* ReAlSn [P4/nmm]: GGA-PBEsol lowest optical phonon at the zone centre (negative if imaginary) 103.0 cm⁻¹
* SiBr4 [I-42m], at 2 GPa: vdW-DF2 lowest optical phonon at the zone centre (negative if imaginary) 59.10 cm⁻¹
* PtRuCuAl [P42/mmc], on the lattice of PtAgCuAl: HSE computed band gap 0.00 eV
* NaAgTiF<sub>6</sub> [P312]: SevenNet-l3i5+D3(BJ) (machine-learned potential) formation energy -2.78 eV/atom
* Hf<sub>2</sub>Si [I4/mcm], +2% uniaxial strain along [110], other dimensions held: HSE (remark: without LO-TO splitting) highest zone-center phonon 339 cm-1
* CuAu-type CuInS<sub>2</sub>, +3% biaxial strain in the (100) plane, other dimensions held: HSE computed smallest direct gap 1.010 eV, energy relative to the unstrained cell 17.99 meV/atom, mean in-plane stress, positive in tension 4.165 GPa [experiment: unstrained CuInS2 (I-42d): band gap 1.57 eV]
* InGa<sub>3</sub>P<sub>3</sub>Sb [P3m1]: r²SCAN density 4.721 g/cm³, mean distance to the nearest neighbour 2.428 Å, lattice constant a 4.045 Å, lattice constant c 13.37 Å, mean distance from the P site to its 4 nearest neighbours 2.459 Å
* MgVCl<sub>6</sub> [R-3], on the lattice of MgCrCl6: MACE-MPA-0 (machine-learned potential) (remark: without LO-TO splitting) highest zone-center phonon 324 cm-1
* Ge<sub>3</sub>C [P-4m2]: LDA+SOC (remark: doubtful: it includes the strain energy of another functional's geometry) energy of mixing from Ge and C in the Fd-3m structure 553.5 meV/atom
* Zn<sub>5</sub>S<sub>2</sub>SeTe<sub>2</sub> [R3m]: GGA-PBEsol electron effective mass 0.10 m_e
* Cd2Zn5S4Se3 [R3m]: r²SCAN density 4.833 g/cm³, mean distance to the nearest neighbour 2.416 Å, lattice constant a 3.972 Å, lattice constant c 69.17 Å, mean distance from the Cd site to its 4 nearest neighbours 2.539 Å
* Be<sub>2</sub>HgZnS<sub>4</sub> [R3m]: r²SCAN density 4.677 g/cm³, mean distance to the nearest neighbour 2.198 Å, lattice constant a 3.685 Å, lattice constant c 37.33 Å, mean distance from the Be site to its 4 nearest neighbours 2.188 Å
* Re2SSeTe2 [P3m1]: r²SCAN computed band gap 0.00 eV
* NiCu3Al4 [P4/mmm]: r²SCAN formation energy -0.33 eV/atom
* Ag<sub>2</sub>CdTiS<sub>2</sub>Se<sub>2</sub> [Fmm2]: r²SCAN density 4.990 g/cm³, mean distance to the nearest neighbour 2.410 Å, lattice constant a 8.120 Å, lattice constant b 8.345 Å, lattice constant c 11.75 Å, mean distance from the Ti site to its 4 nearest neighbours 2.344 Å
* Cd<sub>2</sub>Sn<sub>2</sub>P<sub>3</sub>Sb [C2], +1.5% biaxial strain in the (010) plane: r²SCAN lowest optical phonon at the zone centre (negative if imaginary) 52.19 cm⁻¹
* Al<sub>2</sub>LaPtGa [I4mm]: PET-MAD-S 1.6 (machine-learned potential) (remark: without LO-TO splitting) highest zone-center phonon 290 cm-1
* fcc Pt, +2% uniaxial strain along [111]: r²SCAN+rVV10 resistivity times mean free path, ρλ (in the basal plane) 3.472 10⁻¹⁶ Ω m², resistivity times mean free path, ρλ (along c) 3.958 10⁻¹⁶ Ω m², energy relative to the unstrained cell 3.191 meV/atom, uniaxial stress, positive in tension 3.609 GPa
* GaTeH [P1]: PBEsol+D3(BJ) (remark: doubtful: it relaxed to a cell whose proportions differ from the given one's by over 8%) volume 22.1 Å³/atom
* CSiGe2 [Pmm2]: r²SCAN density 4.833 g/cm³, mean distance to the nearest neighbour 2.067 Å, lattice constant a 3.196 Å, lattice constant b 3.769 Å, lattice constant c 5.289 Å, mean distance from the C site to its 4 nearest neighbours 2.005 Å
* BaMgO2 [P4/nmm]: r²SCAN formation energy -2.83 eV/atom
* GaGeO<sub>3</sub> [P-31m]: GGA-PBEsol elastic constant C13 68.11 GPa, elastic constant C33 174.6 GPa, elastic constant C44 38.33 GPa, Poisson's ratio (Hill average) 0.300, longitudinal speed of sound in a polycrystal 6.341 km/s, transverse speed of sound in a polycrystal 3.386 km/s
* CsGaSe<sub>2</sub> [C2/c]: evGW@r²SCAN computed band gap 4.73 eV
* PtAu<sub>5</sub> [Cmmm], -3.6% biaxial strain in the (100) plane, other dimensions held: SevenNet-l3i5 (machine-learned potential) lowest optical phonon at the zone centre (negative if imaginary) 70.13 cm⁻¹
* InGa<sub>2</sub>AlAs<sub>3</sub>P [Cm]: GGA-PBEsol (remark: doubtful) mean electronic relative permittivity 12.29, long-wavelength refractive index (mean over directions) 3.506
* Pt2Co4AlGa5 [I4/mmm]: GGA-PBEsol (remark: without LO-TO splitting) highest zone-center phonon 342 cm-1
* TaW2Ru [Pm]: GGA-PBEsol density of states within about 0.2 eV of the Fermi level 0.864 states/eV per atom, mean Fermi velocity 4.052 10⁵ m/s, shear modulus (Hill average) 122.4 GPa, Young's modulus (Hill average) 321.9 GPa, Drude plasma energy (mean over directions) 5.872 eV, resistivity times mean free path, ρλ (mean over directions) 7.616 10⁻¹⁶ Ω m²
* B<sub>5</sub>N<sub>4</sub>As [I-4m2]: GGA-PBEsol elastic Debye temperature 1255 K
* MgCdZn<sub>2</sub>Te<sub>4</sub> [P-4m2]: GGA-PBEsol elastic constant C13 36.53 GPa, elastic constant C33 59.93 GPa, elastic constant C44 22.22 GPa, Poisson's ratio (Hill average) 0.328, longitudinal speed of sound in a polycrystal 3.564 km/s, transverse speed of sound in a polycrystal 1.804 km/s
* LaRuSi [P4/nmm]: PBEsol+DMFT computed band gap 0.00 eV
* Mg<sub>2</sub>SeTe [I-42d]: r²SCAN shear modulus (Hill average) 15.76 GPa, Young's modulus (Hill average) 42.20 GPa, elastic constant C11 55.88 GPa, elastic constant C12 37.61 GPa, elastic constant C13 37.64 GPa
* Li<sub>7</sub>TaO<sub>6</sub> [R3], +2.4% biaxial strain in the (0001) plane, other dimensions held: DFT-LDA computed smallest direct gap 4.538 eV